Calculated properties

At the r²SCAN+rVV10 level, the tin lead oxide Sn$_5$PbO$_8$ [P$\bar{1}$] shows an avg. distance from Pb to its 3 NNs of 2.170 Å.
According to r2SCAN, GePb$_2$Si$_2$C$_4$Sn [P1] has an avg. distance from Pb to its 3 NNs of 2.329 Å.